First-principles data

[r²SCAN+rVV10] pristine NiAl (110) facet, surface Al atom (bonded to 6 Ni and 2 Al, and to 2 O of the adsorbate; 0.3 Å above the adsorbate-free surface's top heavy atom) beside reacted O3 (split into 3 × O (on Al and Ni)), adsorbed at an areal density of 1.08/nm² (remark: other products may be lower): shortest bond length Al-Ni = 2.50 Å, longest bond length Al-Ni = 2.83 Å, shortest bond length Al-Al = 2.86 Å, longest bond length Al-Al = 2.90 Å, shortest bond length Al-O (to the adsorbate) = 1.77 Å, longest bond length Al-O (to the adsorbate) = 1.78 Å